Calculated properties

DFT (r2SCAN) predicts that a (001) film of PaCl4 (about 8 Å thick, with I for the outermost Cl) (remark: doubtful: so small a gap may close between the k-points) has a calculated band gap of 0.04 eV.
hybrid DFT (HSE06) gives a hafnium atom occupying a platinum lattice site in A15 PtNb3 in Pm-3n, #223 (1 out of 8) a density of states within about 0.4 eV of the Fermi level of 0.741 states/eV per atom.